{"formula": "SrCa3Rh6Mg2", "sg": "R3m, rhombohedral", "xc": "rev-vdW-DF2", "remark": "doubtful: it includes the strain energy of another functional's geometry", "mixing enthalpy with respect to R-3m Ca2Rh3Mg and R-3m Sr2Rh3Mg [meV atom⁻¹]": 4.998}